DFT results

* Cu2Fe5Pd (space group Imm2, No. 44): PBEsol average volume per atom 11.8 Å³ per atom
* Ti3SiC4 (space group P-6m2, No. 187): mBEEF mean density of states in a window of roughly ±0.2 eV centred on E_F 0.155 states/eV per atom
* B-type Sc2O3, at a pressure of 6 GPa: HSE06 unit cell dimension a 13.05 Å, b 3.162 Å, c 7.915 Å, mass per unit volume 4.277 g/cm^3, average distance from each atom to its closest neighbor 2.051 Å, distance from scandium to the closest atom in its first coordination shell 2.011 Å [expt.: Sc2O3 (monoclinic, C2/m) at ambient pressure: density 4.163 g/cm³]
* VFeCu4 (space group Cmmm, No. 65): PBEsol (remark: doubtful) total magnetic moment per atom 0.00 μB/atom
* Mn2RhSe4 (space group C2/m, No. 12), ++− spin pattern: vdW-DF-cx highest spin moment of any atom 2.932 Bohr magnetons, ΔE vs. the calculation with initially parallel spins 12.23 meV per Mn atom
* V2MoO8 (space group C2/m, No. 12), at a pressure of 8 GPa: PBEsol mean density of states in a window of roughly ±0.4 eV centred on E_F 0.148 states/eV per atom
* C3HClTe3 (space group P2_1/c, No. 14), at a pressure of 2 GPa: TASK theoretical direct gap E_g,dir 1.236 eV
* HfNi4S4 (space group I-42m, No. 121): HSE06 mean density of states in a window of roughly ±0.2 eV centred on E_F 0.575 states/eV per atom
* Ti2S (space group P63/mmc): RPA@r²SCAN formation energy -1.12 eV/atom
* TiIrCu4 (space group F-43m, No. 216), ε_biax = +2.4% in the (001) plane, all other strains zero: HISS mean density of states in a window of roughly ±0.2 eV centred on E_F 0.647 states/eV per atom, strain energy E_s 18.14 meV per atom, average of the two in-plane principal stresses (tension taken as positive) 9.084 GPa
* MgGe2 (space group R-3m, No. 166): PET-MAD-S 1.6 (machine-learned potential) formation energy -0.07 eV/atom
* CuNiSbS3 (space group P212121): r²SCAN average volume per atom 18.7 Å³ per atom
* Hf2AlC MAX phase (space group P6_3/mmc, No. 194): optB88-vdW average volume per atom 16.5 Å³ per atom
* Ti2Sn3S5Se5 (space group Cm): TASK conduction-band effective mass 1.07 m0
* AlGa5N5As (space group P3m1, No. 156), at a pressure of 6 GPa: HSE06 mean density of states in a window of roughly ±0.4 eV centred on E_F 0.058 states/eV per atom
* Cs2ZnSnTeSe3 (space group Cm, No. 8): PBEsol conduction-band effective mass 0.48 m0
* BaCo3O4 (space group Cmmm): PBEsol total magnetic moment per atom 0.52 μB/atom
* Hf2CuAs4 (space group P-4m2, No. 115): PET-MAD-S 1.6 (machine-learned potential) lowest zone-center optical phonon frequency (negative if imaginary) 55.38 cm^-1
* Li2HgGeS2Se2 (space group Fmm2, No. 42), -1% (001) biaxial strain: SCAN+rVV10 (remark: doubtful) hole effective mass (harmonic mean over directions) 1.050 m0
* Y3Pt2Ag3 (space group P-62m): BEEF-vdW formation energy -0.75 eV/atom
* Pd3Al (space group Pm-3m, No. 221): r²SCAN bulk modulus B_0 184 GPa
* CoPt7 (space group I4/mmm): EAM (force field) bulk modulus B_0 286 GPa
* KLiSeO4 (space group I-4m2, No. 119): vdW-DF-cx (remark: doubtful: it includes the strain energy of another functional's geometry) total-energy difference E − E(ordered F-43m) 511.9 meV per atom
* CdAg3 (space group P6_3/mmc, No. 194), +1.5% (0001) biaxial strain: r²SCAN mean density of states in a window of roughly ±0.2 eV centred on E_F 0.255 states/eV per atom, strain energy E_s 2.608 meV per atom, average of the two in-plane principal stresses (tension taken as positive) 1.761 GPa